First-principles data

At the RPBE//r2SCAN+rVV10 level, the reaction Ca(CO)2* + 2 F* → Ca vacancy + CaF2(CO)2(g) at a top Ca atom (originally bonded to 7 F) on CaF2(111) (1.52 nm² cell) (remark: not checked against measurements; a state may be metastable) shows an energy cost of releasing the etch product from the surface into the gas phase of 1.40 eV.
At the RPBE//r2SCAN+rVV10 level, the reaction AlCl3(py)2* + 3 H* (on O) → Al vacancy holding 3 H + AlCl3(py)2(g) (py = pyridine) at a top Al atom (originally bonded to 3 O) on a-Al2O3 surface, no adsorbates (surface area of 1.11 nm² per cell) (remark: not checked against measurements; a state may be metastable; crowded by its periodic images; one patch of a glass that a learned potential made) shows an energy cost of releasing the etch product from the surface into the gas phase of 0.27 eV.
At the rev-vdW-DF2//r2SCAN+rVV10 level, the reaction Cd(HCOO)2* → Cd vacancy + Cd(HCOO)2(g) at a top Cd atom (originally bonded to 7 F) on CdF2(111) (1.50 nm² cell) (remark: not checked against measurements; a state may be metastable) shows an energy cost of releasing the etch product from the surface into the gas phase of 3.48 eV.
At the RPBE//r2SCAN+rVV10 level, the reaction Zr(NH2)2* + 2 F* → Zr vacancy + ZrF2(NH2)2(g) at a top Zr atom (originally bonded to 6 F; already out on the surface, 6.4 Å from its lattice site) on fluorinated monoclinic ZrO2(-111), with 18.0 F per nm² (in a rebuilt form of the surface, 1.33 nm² cell) (remark: not checked against measurements; a state may be metastable; includes a rearrangement of the surface; the surface has many rebuilt forms, and lower ones may exist; the surface is metastable, as it has a lower form) shows an energy cost of releasing the etch product from the surface into the gas phase of -0.43 eV.
According to ωB97M-V//r2SCAN+rVV10, the reaction Sn(NH2)2* + 2 F* → Sn vacancy + SnF2(NH2)2(g) at a top Sn atom (originally bonded to 6 F) on (001) SnF4 (surface area of 1.65 nm² per cell) (remark: not checked against measurements) has an energy cost of releasing the etch product from the surface into the gas phase of 4.86 eV.
At the rev-vdW-DF2//r2SCAN+rVV10 level, the reaction In(THF)* + 3 F* → In vacancy + InF3(THF)(g) at a top In atom (originally bonded to 3 O and 3 F) on fluorinated bixbyite In2O3(111), with 3.4 F per nm² (1.78 nm² cell) (remark: not checked against measurements; a state may be metastable) shows an energy cost of releasing the etch product from the surface into the gas phase of 4.81 eV.
At the HSE06-D3(BJ)//r2SCAN+rVV10 level, the reaction Y(CF3COO)3* + 3 H* (on O) → Y vacancy holding 3 H + Y(CF3COO)3(g) at a top Y atom (originally bonded to 5 O) on clean Y2O3(111) surface of the bixbyite phase (surface area of 1.94 nm² per cell) (remark: not checked against measurements; a state may be metastable) shows an energy cost of releasing the etch product from the surface into the gas phase of 6.33 eV.
According to ωB97M-V//r2SCAN+rVV10, the reaction MgCl2(THF)* + 2 H* (on O) → Mg vacancy holding 2 H + MgCl2(THF)(g) at a top Mg atom (originally bonded to 5 O) on bare MgO(100) (1.41 nm² cell) (remark: not checked against measurements; a state may be metastable) has an energy cost of releasing the etch product from the surface into the gas phase of 3.23 eV.
According to rev-vdW-DF2//r2SCAN+rVV10, the reaction Pd(OH)* + Cl* → Pd vacancy + PdCl(OH)(g) at a top Pd atom (originally bonded to 4 Cl) on (110) face of alpha-PdCl2 (surface area of 1.55 nm² per cell) (remark: not checked against measurements; another spin state is close in energy) has an energy cost of releasing the etch product from the surface into the gas phase of 4.62 eV.
According to r2SCAN+rVV10, the reaction Sc(SCH3)* + 2 F* → Sc vacancy + ScF2(SCH3)(g) at a top Sc atom (originally bonded to 5 F) on ScF3(100) at its fivefold site (surface area of 1.62 nm² per cell) (remark: not checked against measurements; includes a rearrangement of the surface; the vacancy's form may be peculiar to r2SCAN+rVV10) has an energy cost of releasing the etch product from the surface into the gas phase of 5.78 eV.
According to HSE06-D3(BJ)//r2SCAN+rVV10, the reaction Pb(C2H5)* + F* → Pb vacancy + PbF(C2H5)(g) at a top Pb atom (originally bonded to 7 F) on β-PbF2(111) (1.35 nm² cell) (remark: not checked against measurements; may include a rearrangement of the surface; the vacancy's form may be peculiar to r2SCAN+rVV10) has an energy cost of releasing the etch product from the surface into the gas phase of 2.12 eV.
According to rev-vdW-DF2//r2SCAN+rVV10, the reaction Ga(TMEDA)* + 3 F* → GaF3(TMEDA)(g) (TMEDA = tetramethylethylenediamine) at the added Ga atom (originally bonded to 6 F) on GaF3(01-12) with a single GaF3 unit added (surface area of 2.01 nm² per cell) (remark: not checked against measurements) has an energy cost of releasing the etch product from the surface into the gas phase of 3.20 eV.
At the r2SCAN+rVV10 level, the reaction La(NMe2)2* + Cl* → La vacancy + LaCl(NMe2)2(g) at a top La atom (originally bonded to 8 Cl) on LaCl3(10-10) (1.96 nm² cell) (remark: not checked against measurements) shows an energy cost of releasing the etch product from the surface into the gas phase of 4.68 eV.
According to RPBE//r2SCAN+rVV10, the reaction Zr(CO)* + 4 F* → Zr vacancy + ZrF4(CO)(g) at a top Zr atom (originally bonded to 6 F) on amorphous ZrF4 (1.39 nm² cell) (remark: not checked against measurements; one site of one small amorphous model) has an energy cost of releasing the etch product from the surface into the gas phase of 1.05 eV.
At the HSE06-D3(BJ)//r2SCAN+rVV10 level, the reaction Ag(C2H5)* → Ag vacancy + Ag(C2H5)(g) at a top Ag atom (originally bonded to 4 Cl) on AgCl(100) (1.81 nm² cell) (remark: not checked against measurements; a state may be metastable; the whole slab distorted, so it may not be the real surface) shows an energy cost of releasing the etch product from the surface into the gas phase of 2.43 eV.
According to HSE06-D3(BJ)//r2SCAN+rVV10, the reaction Al(tfac)* + 2 F* → Al vacancy + AlF2(tfac)(g) (tfac = trifluoroacetylacetonate) at a top Al atom (originally bonded to 6 F) on six-coordinate site of α-AlF3(01-12) (surface area of 1.92 nm² per cell) (remark: not checked against measurements) has an energy cost of releasing the etch product from the surface into the gas phase of 5.48 eV.
According to r2SCAN+rVV10, the reaction In(NMe3)* + 3 F* → In vacancy + InF3(NMe3)(g) at a top In atom (originally bonded to 6 F) on (01-12) InF3 (surface area of 1.17 nm² per cell) (remark: not checked against measurements; a state may be metastable) has an energy cost of releasing the etch product from the surface into the gas phase of 4.50 eV.
At the HSE06-D3(BJ)//r2SCAN+rVV10 level, the reaction CuCl(PMe3)2* + H* (on O) → Cu vacancy holding 1 H + CuCl(PMe3)2(g) at a top Cu atom (originally bonded to 1 O) on adsorbate-free Cu2O(111) (surface area of 1.24 nm² per cell) (remark: not checked against measurements; a state may be metastable; its electronic state is in doubt) shows an energy cost of releasing the etch product from the surface into the gas phase of 3.54 eV.
At the ωB97M-V//r2SCAN+rVV10 level, the reaction Zn(PEt3)* + 2 F* → Zn vacancy + ZnF2(PEt3)(g) at a top Zn atom (originally bonded to 5 F) on (110) ZnF2 (surface area of 1.65 nm² per cell) (remark: not checked against measurements) shows an energy cost of releasing the etch product from the surface into the gas phase of 4.83 eV.
At the HSE06-D3(BJ)//r2SCAN+rVV10 level, the reaction Hf(NMe2)2* + 2 F* → Hf vacancy + HfF2(NMe2)2(g) at a top Hf atom (originally bonded to 6 F) on HfF4(-111) (1.78 nm² cell) (remark: not checked against measurements; a state may be metastable) shows an energy cost of releasing the etch product from the surface into the gas phase of 3.40 eV.
At the HSE06-D3(BJ)//r2SCAN+rVV10 level, the reaction CaCl2(py)2* + 2 H* (on O) → Ca vacancy holding 2 H + CaCl2(py)2(g) (py = pyridine) at a top Ca atom (originally bonded to 5 O) on adsorbate-free CaO(100) (surface area of 1.37 nm² per cell) (remark: not checked against measurements; a state may be metastable; crowded by its periodic images) shows an energy cost of releasing the etch product from the surface into the gas phase of 3.72 eV.
At the HSE06-D3(BJ)//r2SCAN+rVV10 level, the reaction Cu(CO)* + Cl* → Cu vacancy + CuCl(CO)(g) at a top Cu atom (originally bonded to 3 Cl) on CuCl(110) (1.60 nm² cell) (remark: not checked against measurements; the whole slab distorted, so it may not be the real surface) shows an energy cost of releasing the etch product from the surface into the gas phase of 1.91 eV.
According to RPBE//r2SCAN+rVV10, the reaction Co(dmae)2* → Co vacancy + Co(dmae)2(g) (dmae = 2-dimethylaminoethoxide) at a top Co atom (originally bonded to 5 Cl) on (10-14) CoCl2 (surface area of 1.49 nm² per cell) (remark: not checked against measurements) has an energy cost of releasing the etch product from the surface into the gas phase of 0.26 eV.
At the ωB97M-V//r2SCAN+rVV10 level, the reaction NiCl2(PMe3)* + 2 H* (on O) → Ni vacancy holding 2 H + NiCl2(PMe3)(g) at a top Ni atom (originally bonded to 5 O) on adsorbate-free NiO(100) (surface area of 1.38 nm² per cell) (remark: not checked against measurements; a structure isn't fully relaxed; another spin state is close in energy) shows an energy cost of releasing the etch product from the surface into the gas phase of 3.24 eV.
According to ωB97M-V//r2SCAN+rVV10, the reaction Sn(OCH3)4* → Sn vacancy + Sn(OCH3)4(g) at a top Sn atom (originally bonded to 5 O and 1 F) on fluorinated rutile SnO2 (110) facet with 9.3 × 10¹⁴ F atoms/cm² (surface area of 1.29 nm² per cell) (remark: not checked against measurements; a state may be metastable; sensitive to the slab's thickness) has an energy cost of releasing the etch product from the surface into the gas phase of 3.82 eV.
According to rev-vdW-DF2//r2SCAN+rVV10, the reaction HfI3* + F* → Hf vacancy + HfFI3(g) at a top Hf atom (originally bonded to 6 F) on HfOF2 in amorphous form (surface area of 1.39 nm² per cell) (remark: not checked against measurements; a state may be metastable; one site of one small amorphous model) has an energy cost of releasing the etch product from the surface into the gas phase of 1.88 eV.
At the r2SCAN+rVV10 level, the reaction Ni(HCOO)* → Ni(HCOO)(g) at the added Ni atom (originally bonded to 3 Ni) on (111) surface of nickel with one adatom (surface area of 1.30 nm² per cell) (remark: not checked against measurements) shows an energy cost of releasing the etch product from the surface into the gas phase of 3.75 eV.
At the RPBE//r2SCAN+rVV10 level, the reaction Ti(HCOO)4* → Ti vacancy + Ti(HCOO)4(g) at a top Ti atom (originally bonded to 4 O and 2 F) on fluorinated anatase TiO2(101) (10.3 F nm⁻²) (surface area of 1.16 nm² per cell) (remark: not checked against measurements) shows an energy cost of releasing the etch product from the surface into the gas phase of 0.94 eV.
At the rev-vdW-DF2//r2SCAN+rVV10 level, the reaction Cu(CH3COO)* + Cl* → Cu vacancy + CuCl(CH3COO)(g) at a top Cu atom (originally bonded to 4 Cl) on (001) CuCl2 (surface area of 1.67 nm² per cell) (remark: not checked against measurements; a lower magnetic state may exist; its electronic state is in doubt) shows an energy cost of releasing the etch product from the surface into the gas phase of 2.28 eV.